Simulation summary

TaCuGaAl (Pmmm), neutral vacant Ta site, 32-atom supercell, referenced to the pure elements by PBEsol => formation enthalpy 0.95 eV
VAl4O7 (Cmcm), neutral O interstitial, 24-atom cell, from the pure elements by r2SCAN => formation enthalpy -2.48 eV
Mg3Ag2Ga4Al2 (P-3m1), neutral vacant Mg site (13-fold site), 44-atom supercell, referenced to the pure elements by HSE06 (remark: doubtful: it includes the strain energy of another functional's geometry) => formation enthalpy 0.82 eV
Ta2BP (P6_3/mmc), neutral vacant Ta site, 32-atom supercell, referenced to the pure elements by r2SCAN => formation enthalpy 5.84 eV